Formula, System, Functional, "Smallest Lu bond length, most stable domain-wall configuration [Å]", QTAIM (Bader) net charge of Lu at its lowest-energy position at the domain wall [e], Shortest bond distance around Lu in the more stable domain [Å], "net atomic charge of Lu from Bader analysis, preferred domain [e]"
Lu substituting for Hf at the 180° domain wall on (010) in ferroelectric orthorhombic (Pca2_1) Hf0.5Zr0.5O2, "with the tetragonal pattern reversed and the polar layers in register, which is locally Pbca, cations ordered in planes that alternate along c, charge -1, defect at (0, 0, 0) of the non-polar parent's cell, one defect per 53 Å² of wall", r²SCAN+rVV10, 2.14, 2.22, 2.13, 2.22